Simulation summary

compound & symmetry & system & functional & remark & result & experiment \\
\hline
InGaSb$_2$ & P3m1, trigonal & under biaxial strain of -3% in the (0001) plane & PBEsol & - & theoretical band gap E$_g$ 0.00 eV & unstrained Ga0.5In0.5Sb (alloy, F-43m): band gap 0.43 eV \\
wurtzite aluminum arsenide & P6$_3$mc, hexagonal & -3% biaxial strain parallel to (10$\bar{1}$0), zero out-of-plane strain & PBEsol & - & elastic strain energy 23.97 meV per atom; mean in-plane stress (negative in compression) -5.875 GPa & - \\
tetragonal sodium niobate & P4/mbm, tetragonal & - & PBEsol & doubtful & direction-averaged hole mass m$_h$ (harmonic mean) 1.610 m₀ & - \\
In$_3$GaO$_6$ & R$\bar{3}$, rhombohedral & R$\bar{3}$ ordering, 50% unlike pairs & PBE+D3(BJ) & doubtful: it includes the strain energy of another functional's geometry & relative energy E$_{rel}$ (reference: R3 ordering) 7.493 meV per atom & - \\
trirutile-type magnesium tantalate & - & uniaxial strain ∥ [001]: +0.8% & PBEsol & doubtful: the k-points may have missed a band edge, or a crossing of bands & CBM effective mass 1.33 m₀ & - \\
GeSi$_3$C$_3$Sn & P3m1, trigonal & 6 GPa & rev-vdW-DF2 & - & electronic DOS in a window of about ±0.2 eV centered on the Fermi energy 0.231 states/eV per atom & - \\
Mg$_2$SSe & P3m1, trigonal & - & PBEsol & - & mass density 2.731 g cm⁻³; mean nearest-neighbor separation 2.487 Å; lattice constant a 4.121 Å; lattice parameter c 19.80 Å; ⟨d⟩ from the Mg site to its 4 NNs 2.509 Å & - \\
Pb$_2$SnTiO$_6$ & P4/mmm, tetragonal & - & MACE-MPA-0 (machine-learned potential) & - & min. optical phonon freq. at Γ (imag. as negative) -235.6 cm^-1 & - \\